Simulation summary

Within r2SCAN+rVV10, the reaction SiH3* → SiH2* + H* (decomposition of an adsorbed fragment; the group's H moves to a surface As atom that is three or more bonds from its site, and its Si atom bonds to a surface Ga atom that is two bonds from its site) at a threefold atom at the trench's edge and the dimer atom that it bears (Ga-SiH3 and As-H) on otherwise pristine GaAs(001)-(2×4)β2 (2.55 nm² supercell) is found to have a TS distance between the H and As atoms that become bonded of 1.71 Å, a TS distance between the Si and Ga atoms that become bonded of 2.88 Å, a d(Si–H) at the TS (bond cleaved) of 1.93 Å and a lower bound on the TS imaginary frequency of 628 cm⁻¹.